DFT results

In2Se2Te (#109) was studied in Boltzmann equation in r2SCAN+rVV10, where its wave-like tunneling fraction of the lattice thermal conductivity at room temperature from the Boltzmann transport equation with r2SCAN equals 5.55 %, its maximum-to-minimum directional phonon thermal conductivity ratio at room temperature from vdW-corrected r²SCAN equals 1, its lowest directional κL at room temperature (r2SCAN+vdW) equals 1.20 W m⁻¹ K⁻¹, its mean relative phonon linewidth at room temperature (dispersion-corrected r2SCAN) equals 2.0 % and its average κL at room temperature (BTE, r2SCAN) equals 1.22 W m⁻¹ K⁻¹.

ordered Hg0.5Zn0.5S (#160) was studied in Boltzmann equation in r2SCAN, where its wave-like tunneling fraction of the lattice thermal conductivity at room temperature from the Boltzmann transport equation with r2SCAN equals 5.94 %, its lattice thermal conductivity anisotropy ratio κ_max/κ_min at room temperature (BTE, r2SCAN) equals 1.69, its lowest principal lattice thermal conductivity at room temperature from the phonon Boltzmann equation with r2SCAN force constants equals 1.18 W m⁻¹ K⁻¹, its average frequency-normalised phonon linewidth at room temperature (Boltzmann transport, r2SCAN) equals 4.58 % and its average κL (r2SCAN, 300 K) equals 1.7 W m⁻¹ K⁻¹.

CoSbZr (#186) was studied in Boltzmann equation in r2SCAN, where its wave-like tunneling fraction of the lattice thermal conductivity at room temperature from the Boltzmann transport equation with r2SCAN equals 1.39 % and its average frequency-normalised phonon linewidth at room temperature (Boltzmann transport, r2SCAN) equals 0.60 %.

LiZnGaGeP2S2 (P2) was studied in Boltzmann equation in r2SCAN, where its wave-like tunneling fraction of the lattice thermal conductivity at room temperature from the Boltzmann transport equation with r2SCAN equals 0.87 %, its lattice thermal conductivity anisotropy κ_max/κ_min at room temperature (r2SCAN) equals 3.7, its κ_lat along the lowest-conductivity axis (T = 300 K, r²SCAN) equals 6.16 W m⁻¹ K⁻¹, its average frequency-normalised phonon broadening at room temperature at the r2SCAN level equals 0.8 % and its average κL at room temperature (BTE, r2SCAN) equals 17.06 W m⁻¹ K⁻¹.

zinc-blende GaN was studied in Boltzmann equation in r2SCAN, where its wave-like tunneling fraction of the lattice thermal conductivity at room temperature from the Boltzmann transport equation with r2SCAN equals 1.00 %, its lattice thermal conductivity anisotropy ratio κ_max/κ_min at room temperature (BTE, r2SCAN) equals 1.00, its lowest principal lattice thermal conductivity at room temperature from the phonon Boltzmann equation with r2SCAN force constants equals 224.11 W m⁻¹ K⁻¹, its average frequency-normalised phonon linewidth at room temperature (Boltzmann transport, r2SCAN) equals 0.20 % and its average κL (r2SCAN, 300 K) equals 224.0 W m⁻¹ K⁻¹. As measured, GaN (phase not stated) has a thermal conductivity of 2.3 W/(cm K) (single crystal, 298 K, freestanding, 200 um thick, steady-state four-probe).

Within Boltzmann equation in r2SCAN+rVV10, MgZn4S5 (Cmc21) is found to have a wave-like tunneling fraction of the lattice thermal conductivity at room temperature from the Boltzmann transport equation with r2SCAN of 1.61 %, a lattice thermal conductivity anisotropy ratio κ_max/κ_min at room temperature (BTE, r2SCAN) of 1.32, a lowest principal lattice thermal conductivity at room temperature from the phonon Boltzmann equation with r2SCAN force constants of 14.32 W m⁻¹ K⁻¹, an average frequency-normalised phonon linewidth at room temperature (Boltzmann transport, r2SCAN) of 1.43 % and an average κ_lat (r2SCAN+vdW, 300 K) of 16.8 W m⁻¹ K⁻¹.

Within Boltzmann equation in r2SCAN+rVV10, GePbSn2Te4 (#8) is found to have a wave-like tunneling fraction of the lattice thermal conductivity at room temperature from the Boltzmann transport equation with r2SCAN of 26.47 %, a lattice thermal conductivity anisotropy ratio κ_max/κ_min at room temperature (BTE, r2SCAN) of 1.69, a lowest principal lattice thermal conductivity at room temperature from the phonon Boltzmann equation with r2SCAN force constants of 0.60 W m⁻¹ K⁻¹, an average frequency-normalised phonon linewidth at room temperature (Boltzmann transport, r2SCAN) of 4.53 % and an average κL at room temperature (BTE, r2SCAN) of 0.84 W m⁻¹ K⁻¹.

Within Boltzmann equation in r2SCAN, Ag2MgSiTe4 (#31) is found to have a wave-like tunneling fraction of the lattice thermal conductivity at room temperature from the Boltzmann transport equation with r2SCAN of 10.73 %, a lattice thermal conductivity anisotropy ratio κ_max/κ_min at room temperature (BTE, r2SCAN) of 1.27, a lowest principal lattice thermal conductivity at room temperature from the phonon Boltzmann equation with r2SCAN force constants of 0.78 W m⁻¹ K⁻¹, an average frequency-normalised phonon broadening at room temperature at the r2SCAN level of 3.8 % and an average κL at room temperature (BTE, r2SCAN) of 0.88 W m⁻¹ K⁻¹.